| Compound | Method | Remark | Result |
|---|---|---|---|
| Ir3W/amorphous ZrO2 | r2SCAN | a learned potential made the glass; this method failed a lab check: effective work function on HfO₂ | EWF 4.62 eV |
| La/amorphous HfO2 | r2SCAN | a learned potential made the glass; this method failed a lab check: effective work function on HfO₂ | EWF 3.22 eV |
| Be on amorphous SiO2 | r2SCAN | a learned potential made the glass | EWF 3.78 eV; separated-electrode WF 4.36 eV; work of separation with slabs frozen at the interface geometry 1.83 J/m^2 |
| Ir3Ta/amorphous HfO2 | r2SCAN | a learned potential made the glass; this method failed a lab check: effective work function on HfO₂ | EWF 4.39 eV |